At the LAK on r2SCAN geometries level, a Ga atom (bonded to 4 O; to 5 O without the defect; 2.31 Å from the defect) at an O vacancy (charge 0; the missing O was bonded to 2 Ga and 3 Zn; nearest metals Zn at 1.7 Å, Ga at 1.7 Å, Ga at 2.3 Å, Zn at 2.4 Å and Zn at 2.5 Å) in low-density non-crystalline InGaZnO4 (mass density 5.53 g/cm³) (remark: such values missed their lab check; a learned potential made the glass) shows a quadrupole coupling C_Q of ⁷¹Ga of -19.5 MHz.